Simulation summary

According to DFT (r2SCAN), La$_{8}$PdAu$_{2}$ [C2/m] has a magnitude of the Au quadrupole coupling constant of 299 MHz and a highest Au NQR frequency of 153 MHz. According to DFT (r2SCAN), CaLaPdAu [Amm2] has a magnitude of the La quadrupole coupling constant of 5.60 MHz and a highest La NQR frequency of 1.20 MHz. According to DFT (r2SCAN), Ce$_{2}$GeNbN$_{5}$ [Cmc2$_{1}$] has a magnitude of the Nb quadrupole coupling constant of 38.7 MHz and a highest Nb NQR frequency of 6.45 MHz. According to DFT (r2SCAN), Pd$_{2}$AuSn$_{4}$ [R$\bar{3}$m] has a magnitude of the Au quadrupole coupling constant of 258 MHz and a highest Au NQR frequency of 129 MHz. According to DFT (r2SCAN), Ca$_{2}$IrZn$_{3}$ [R$\bar{3}$m] has a magnitude of the Ir quadrupole coupling constant of 47.6 MHz and a highest Ir NQR frequency of 23.8 MHz. At the DFT (r2SCAN) level, Y3NiIr [C2/m] shows a magnitude of the Ir quadrupole coupling constant of 363 MHz and a highest Ir NQR frequency of 189 MHz. According to DFT (r2SCAN), LaYbOs2Si2 [P4mm] has a magnitude of the Os quadrupole coupling constant of 465 MHz and a highest Os NQR frequency of 234 MHz. At the DFT (r2SCAN) level, Zr$_{2}$Cr$_{3}$Ir [Cmcm] shows a magnitude of the Ir quadrupole coupling constant of 229 MHz and a highest Ir NQR frequency of 129 MHz.